DFT results

ZnHgSe$_{2}$ (space group Pmn2$_{1}$, No. 31) / r²SCAN+rVV10 / calculated direct band gap with SOC: 0.28 eV
ferroelectric rubidium dihydrogen phosphate (space group Fdd2, No. 43) / DFT-r2SCAN / stiffness matrix element C$_{11}$: 37.6 GPa / stiffness matrix element C$_{12}$: 29.0 GPa / stiffness matrix element C$_{13}$: 14.6 GPa / stiffness matrix element C$_{22}$: 36.3 GPa / stiffness matrix element C$_{23}$: 14.6 GPa / stiffness matrix element C$_{33}$: 54.4 GPa